Calculated properties

An O atom (bonded to 1 Ga and 2 Zn at 1.85 to 2.01 Å) in amorphous InGaZnO4 of low density (4.75 g/cm³) (defect-free, quenched sample 8) was studied in r2SCAN with semicore states (remark: such values missed their lab check; a learned potential made the glass), where its ¹⁷O quadrupole coupling constant (C_Q) equals 5.05 MHz.